DFT results

Calculations on Cd on Ga's site next to F on N's site in wurtzite GaN [P63mc] (in its lowest form at each charge) with r²SCAN (remark: one charge would lose its carrier to a band; not checked against measurements) yield a transition level above valence band (+1/-1) of 2.47 eV, a pressure coefficient of the transition level's height above the valence band (+1/-1) of -1 meV/GPa and a pressure coefficient of the transition level's depth below the conduction band (+1/-1) of 37 meV/GPa.
Calculations on the elementary step SiICH$_3$* → CH$_3$* + SiI* over Mo/Si-terminated MoSi$_2$(110) (tetragonal phase) with harmonic transition-state theory on r2SCAN+rVV10//rev-vdW-DF2 (remark: the same calculation in rev-vdW-DF2 missed its lab check on barriers) yield a log10 of the forward rate constant in s⁻¹ (200 °C) of -6.5, a log10 of the forward rate constant in s⁻¹ (300 °C) of -3.1, a log10 of the forward rate constant in s⁻¹ (400 °C) of -0.7 and a log10 of the backward rate constant in s⁻¹ (300 °C, per site at unit coverages) of 0.5.
Calculations on antipolar orthorhombic (Pbca) Hf$_{0.5}$Zr$_{0.5}$O$_2$ where La occupies 6.25% of the cation sites and the O sublattice has 1.56% compensating and 3.12% uncompensated vacancies (fully relaxed, single Hf$_{15}$Zr$_{15}$La$_2$O$_{61}$ SQS) with GGA-PBEsol (remark: not checked against measurements) yield an energy relative to the polar Pca21 phase of -7.0 meV per formula unit.
With HSE, we obtain for Sn on Hf's site next to W on Hf's site in monoclinic HfO2 [P21/c] (in its lowest form at each charge) (remark: its two charges lie on unlike sites or axes; not checked against measurements) a transition level above valence band (+2/+1) of 2.93 eV, a pressure coefficient of the transition level's height above the valence band (+2/+1) of -3 meV/GPa and a pressure coefficient of the transition level's depth below the conduction band (+2/+1) of 4 meV/GPa.